First-principles data

formula  symmetry  theory  energy of formation [eV per atom]
BaMg<sub>2</sub>P<sub>2</sub>  P-3m1  PET-OMat-S+D3(BJ) (machine-learned potential)  -0.95